With transition-state theory on ωB97M-V//PBE0-D3(BJ) with Lindemann falloff, we obtain for the gas-phase reaction Al(CH3CH(CH2)CH3)2(iPr-amd) → AlH(CH3CH(CH2)CH3)(iPr-amd) + CH3C(CH2)CH3 (iPr-amd: N,N'-diisopropylacetamidinate) (remark: this method missed its lab check on main-group rates) a log10 k (s⁻¹) at 300 °C in 100 Pa N₂ of -4.5. With transition-state theory on ωB97M(2)//PBE0-D3(BJ) with Lindemann falloff, we obtain for the gas-phase reaction Nb((CH3)3CN)(N(CH3)2)3 → NbH((CH3)3CN)(N(CH3)2)2 + CH3NCH2 (remark: the same calculation in ωB97M-V missed its lab check on main-group rates; the saddle lies below the separated products) a log10 k (s⁻¹) at 300 °C in 100 Pa N₂ of -3.4. With transition-state theory on PBE0-D3(BJ) with Lindemann falloff, we obtain for the gas-phase reaction SiH3CH3 → CH4 + SiH2 (remark: the same calculation in ωB97M-V missed its lab check on main-group rates) a log10 k (s⁻¹) at 300 °C in 100 Pa N₂ of -12.4. Calculations on the gas-phase reaction CH3CH(CH3)NCHCH3 → CH3CHCH2 + CH3CHNH with transition-state theory on r2SCAN-D4//PBE0-D3(BJ) with Lindemann falloff (remark: the same calculation in ωB97M-V missed its lab check on main-group rates) yield a log10 k (s⁻¹) at 300 °C in 100 Pa N₂ of -9.5.